{"compound": "rhombohedral Sc4Pd2AgGa", "space_group": "R-3m", "method": "r²SCAN", "bulk elastic modulus [GPa]": 104}
{"compound": "rhombohedral Sc2Mg2Cu3", "space_group": "R-3m", "method": "r²SCAN", "bulk elastic modulus [GPa]": 70}
{"compound": "hexagonal BaAuZn", "space_group": "P6_3/mmc", "method": "r²SCAN", "bulk elastic modulus [GPa]": 44}
{"compound": "Hf2Rh3Sn", "space_group": "P-3m1", "method": "r²SCAN", "bulk elastic modulus [GPa]": 180}
{"compound": "monoclinic Cr6C3N", "space_group": "C2/m", "method": "r²SCAN", "bulk elastic modulus [GPa]": 184}
{"compound": "monoclinic MgCdSe2", "space_group": "Pc", "method": "r2SCAN+rVV10", "bulk elastic modulus [GPa]": 46}
{"compound": "orthorhombic BaRuOF4", "space_group": "Pbcm", "method": "r²SCAN", "bulk elastic modulus [GPa]": 61}
{"compound": "monoclinic C11H8N2S", "space_group": "P2_1", "method": "r2SCAN+rVV10", "bulk elastic modulus [GPa]": 11}